Calculated properties

Within WC, CGe4SiSn2 in Fmm2 (remark: doubtful: the cell and its end members may not have kept one structure) is found to have a mixing energy relative to SnGe2C and SnGe2Si in the Pmm2 structure of -14.01 meV/atom.